{"formula": "Co8MoCr", "sg": "P4/m", "xc": "r2SCAN", "remark": "doubtful", "density [g/cm³]": 8.962, "mean distance to the nearest neighbour [Å]": 2.475, "lattice constant a [Å]": 5.732, "lattice constant c [Å]": 3.493, "mean distance from the Co site to its 12 nearest neighbours [Å]": 2.531}
{"formula": "Bi2BaNa4", "sg": "R-3m", "xc": "HSE06", "density [g/cm³]": 4.630, "mean distance to the nearest neighbour [Å]": 3.250, "lattice constant a [Å]": 5.385, "lattice constant c [Å]": 27.73, "mean distance from the Bi site to its 10 nearest neighbours [Å]": 3.455}
{"formula": "Cu3MnAu8", "sg": "C2/m", "xc": "r2SCAN", "density [g/cm³]": 15.86, "mean distance to the nearest neighbour [Å]": 2.693, "lattice constant a [Å]": 8.173, "lattice constant b [Å]": 8.195, "lattice constant c [Å]": 6.043, "β of the conventional cell [°]": 109.6}
{"formula": "VW2HfC4", "sg": "P4/mmm", "xc": "r2SCAN", "density [g/cm³]": 12.74, "mean distance to the nearest neighbour [Å]": 2.186, "lattice constant a [Å]": 4.385, "lattice constant c [Å]": 4.372, "mean distance from the W site to its 6 nearest neighbours [Å]": 2.190}
{"formula": "ZrSnSiGeO7", "sg": "P1", "xc": "HSE06", "density [g/cm³]": 4.798, "mean distance to the nearest neighbour [Å]": 1.765, "lattice constant a [Å]": 4.758, "lattice constant b [Å]": 5.634, "lattice constant c [Å]": 5.679, "mean distance from the Zr site to its 6 nearest neighbours [Å]": 2.108}
{"formula": "AlCuAg", "sg": "Fmmm", "xc": "r2SCAN", "density [g/cm³]": 7.145, "mean distance to the nearest neighbour [Å]": 2.559, "lattice constant a [Å]": 5.023, "lattice constant b [Å]": 8.043, "lattice constant c [Å]": 9.130, "mean distance from the Ag site to its 13 nearest neighbours [Å]": 2.929}
{"formula": "TiNbC2", "sg": "Pmmn", "xc": "r2SCAN", "density [g/cm³]": 6.386, "mean distance to the nearest neighbour [Å]": 2.185, "lattice constant a [Å]": 3.119, "lattice constant b [Å]": 4.414, "lattice constant c [Å]": 6.227, "mean distance from the Nb site to its 6 nearest neighbours [Å]": 2.219}
{"formula": "NbTaC", "sg": "Cm", "xc": "r2SCAN", "density [g/cm³]": 11.37, "mean distance to the nearest neighbour [Å]": 2.180, "lattice constant a [Å]": 5.417, "lattice constant b [Å]": 9.384, "lattice constant c [Å]": 4.928, "β of the conventional cell [°]": 90.00}